Computed values

We ran r2SCAN+rVV10 on a gain peak (mostly the symmetric C-H stretch of CH3 bonded to Al and Rh) in the infrared difference spectrum (after less before, reacting groups only, field normal to the surface, 20 cm-1 line width) of the step AlMe3 → AlMe2* + Me* on bare Rh(111) (1.0 nm² cell) (remark: such values missed their lab check in r2SCAN+rVV10; the product may have lower forms) and found that its harm. freq. is 2943 cm^-1.

When a surface O atom (bonded to H and 3 Cu; donating an H bond to O; 0.2 Å below the adsorbate-free surface's top heavy atom) beside reacted CF3COOH (split into C2F3O2 (on Cu) and H (on O)) on bare Cu2O(111) (coverage 0.81 per nm²) is calculated with r2SCAN on r2SCAN+rVV10 geometries (remark: another termination may be more stable; the surface is metastable, as it has a lower form; includes a rearrangement of the slab; other products may be lower), the Bader effective charge of oxygen in the ground state is -1.22 e and the O Bader charge (core-hole state, incl. hole charge) is -0.80 e.

We ran rev-vdW-DF2 on the band of the rock of NH2 bonded to Hf (mixed with the Hf-N stretch of NH2 bonded to Hf; 2 modes per cell) at the reacting site after the step O-HfBr3* + NH3 → O-HfBr2(NH2)* + HBr (earlier: HfBr4 binds at O-H and loses Br as HBr) on α-cristobalite SiO2(101) with 4.9 single silanols per nm² (1.6 nm² cell) (remark: not checked against measurements; the product may have lower forms; less sure, as it couples to atoms that were held) and found that its IR band intensity per simulation cell (electric field along the surface normal) is 1.5 km/mol.

When one O atom on an unsupported h-BN monolayer with a 21.8° misorientation tilt boundary of five- and seven-membered rings bearing B–B bonds (the relaxed defect's two sides differ, and one is called the upper, at the transition state for passing through) is calculated with r2SCAN+rVV10 (remark: bonds of the sheet break open; within the noise), the harmonic vibrational frequency of the guest, 3rd highest, sheet atoms fixed, negative = imaginary is -61 cm^-1.

We ran HSE06 hybrid DFT on gallium-site osmium (Os_{Ga}) in hexagonal GaN (charge +2, spin 1/2, about Cs symmetry, nucleus: N with 1 Os at 1.96 Å and 3 Ga at 2.01 to 2.03 Å, 1.96 Å from the atom with the most spin) and found that its smallest-magnitude principal value of the ¹⁴N hyperfine tensor is -2.82 MHz, its intermediate-magnitude principal value of the ¹⁴N hyperfine tensor is -4.07 MHz, its A(¹⁴N) principal value (largest in magnitude) is 7.47 MHz and its core spin-polarisation contribution to the ¹⁴N Fermi contact term is -2.51 MHz.

When the elementary step CHNH₂* + * → CNH₂* + H* on Pt(111) is calculated with harmonic transition-state theory on rev-vdW-DF2 (remark: this method missed its lab check on barriers), the log10 k_fwd (s⁻¹) at 200 °C is 7.9, the log10 k_fwd (s⁻¹) at 300 °C is 9.1, the log10 k_fwd (s⁻¹) at 400 °C is 9.9 and the common logarithm of the rate constant of the back reaction in s⁻¹ per site, at 300 °C and unit coverages is 2.5.

We ran HSE06 hybrid DFT on Al vacancy close to the Al₀.₂₅Ga₀.₇₅N(0001)/Al₂O₃ interface (0.8 Å into the Al0.25Ga0.75N from interface 1, the Ga face, (0001), of Al0.25Ga0.75N against Al2O3, at a site bonded to 3 N + 1 O) (remark: one site in one model; includes a wider rearrangement of the stack; not converged with the cell's size; this method missed its lab check) and found that its +1/-1 CTL referenced to the VBM of amorphous Al₂O₃ is 2.07 eV and its E_CBM(a-Al₂O₃) − ε(+1/-1) is 3.37 eV.

We ran r2SCAN meta-GGA on a Ga atom (bonded to 5 O; 2.55 Å from the defect) at interstitial H (charge +1; as a hydroxyl; nearest metals Zn at 2.5 Å, Zn at 2.5 Å, Ga at 2.5 Å, In at 2.7 Å and In at 3.2 Å) in amorphous mixed oxide of indium, gallium and zinc in the atomic proportions 2:1:2 (remark: not checked against measurements; a learned potential made the glass; without the cell's charged background, about 0.2 eV higher per unit of positive charge; with the core hole its sign may differ) and found that its initial-state Ga 1s core-level shift (CLS) from the mean Ga binding energy in the defect-free film is 0.50 eV and its initial-state contribution to the Ga 1s binding energy shift, referenced to the same atom with no defect present is 0.09 eV.

When a free-standing (101̄0) nanofilm (thickness 0.8 nm) of Al₃Pd₂ in P3̄m1 (7 atomic layers, both faces Al-terminated, 300 K, current along [0001]) is calculated with RPBE on rescaled r2SCAN geometries (remark: not checked against measurements), the Sharvin conductance per unit width is 3.33 G₀/nm, the Sharvin conductance per unit cross section GSh/A is 0.317 ×10¹⁵ S/m², the ballistic G/A as a fraction of the bulk value is 0.695 and the (σ/τ)/(σ/τ)_bulk at equal constant τ is 0.557.

We ran RPBE//rev-vdW-DF2 on the reaction Ru(acac)2(CO)2* → Ru(CH3C(O)CC(CH3)O)(acac)(CO)2* + H* on Al-terminated RuAl(100) (acac: acetylacetonate) (remark: the barrier may be far too high, as the path may not begin at the reactant's lowest pose) and found that its activation barrier relative to the adsorbed reactant is 1.65 eV.

We ran r2SCAN meta-GGA on an In atom (bonded to 5 O; 3.73 Å from the defect) at an O vacancy (charge +2; the missing O was bonded to 2 In and 2 Zn; nearest metals Zn at 2.1 Å, Zn at 2.3 Å, In at 2.4 Å, In at 2.4 Å and Zn at 2.8 Å) in amorphous InZnO_x (In/Zn = 1/2) (remark: not checked against measurements; a learned potential made the glass; includes a lasting rearrangement of the glass; without the cell's charged background, about 0.2 eV higher per unit of positive charge; with the core hole its sign may differ) and found that its initial-state In 1s core-level shift (CLS) from the mean In binding energy in the defect-free film is -0.20 eV and its initial-state contribution to the In 1s binding energy shift, referenced to the same atom with no defect present is -0.15 eV.

We ran r2SCAN meta-GGA on an O atom (bonded to 3 In; 3.07 Å from the defect) at an O vacancy holding one H (charge -1; as H on metal; the missing O was bonded to 4 In; nearest metals In at 1.9 Å, In at 1.9 Å, In at 2.2 Å, In at 2.7 Å and In at 3.9 Å) in amorphous mixed oxide of indium, gallium and zinc in the atomic proportions 4:1:1 (remark: not checked against measurements; a learned potential made the glass; it may ionize in a larger cell; metals trap two of the electrons, and in HSE06 such forms are almost never as stable as charge +1; without the cell's charged background, about 0.2 eV higher per unit of positive charge; with the core hole its sign may differ) and found that its initial-state O 1s core-level shift (CLS) from the mean O binding energy in the defect-free film is -0.29 eV and its initial-state contribution to the O 1s binding energy shift, referenced to the same atom with no defect present is -0.01 eV.